DFT results

When the V_Mo–B complex in Mo2C (molybdenum hemicarbide) (Pbcn) (B coordinated by 1 C and 4 Mo) is calculated with PBEsol on rescaled r2SCAN geometries (remark: not checked against measurements), the vacancy trapping energy of interstitial boron neglecting zero-point energy (positive when trapping is favorable) is 0.94 eV and the vacancy trap binding energy for the boron interstitial (attraction positive, r2SCAN ZPVE included) is 0.96 eV.
When the band of the torsion of OH bonded to Si (mixed with the bend of OH bonded to Hf; one mode per cell) at the reacting site after the step O-Hf(C5H5)(NMe2)(OH)* + H2O → O-Hf(C5H5)(OH)2* + HNMe2 (earlier: HfCp(NMe2)3 binds at O-H and loses NMe2 as HNMe2, then H2O replaces the grafted group's NMe2 with OH, releasing HNMe2) on α-cristobalite SiO2(101) with 4.9 single silanols per nm² (1.6 nm² cell) is calculated with PBEsol (remark: not checked against measurements; the product may have lower forms), the surface-normal component of the infrared intensity per cell is 21 km/mol.
We ran r2SCAN+rVV10 on one Nb atom on free-standing monolayer 1H-WSe2 with two neighbouring Se vacancies in the upper face (at the transition state for passing through) (remark: the top is a crossing of two electronic states) and found that its atom height above the monolayer mid-plane is -2.50 Å, its Bader partial charge of niobium is 1.12 e, its nearest-neighbor Nb–Se distance is 2.40 Å, its nearest-neighbor Nb–W distance is 2.56 Å and its E_def of the sheet is 2.93 eV.
When vacancy-mediated migration of Mn in Mo3Al (Pm-3n) (replacing molybdenum, with a molybdenum-site vacancy as its partner) is calculated with RPBE on r2SCAN geometries (remark: the same calculation in r2SCAN missed its lab check; an upper bound), the extrinsic diffusion activation energy (fixed vacancy concentration) is 2.78 eV.